* Hf2Zr4In3N3 (space group C2/c): r²SCAN 5d-projected local density of states at the Fermi level per eV per hafnium atom 0.52, 4d-projected local density of states at the Fermi level per eV per zirconium atom 0.65, 5s-projected local density of states at the Fermi level per eV per indium atom 0.012, 5p-projected local density of states at the Fermi level per eV per indium atom 0.18, 2p-projected local density of states at the Fermi level per eV per nitrogen atom 0.053
* Sr4Zn3In (space group Pmm2): r²SCAN elastic modulus c44 14.8 GPa, elastic modulus c55 11.0 GPa, elastic modulus c66 18.6 GPa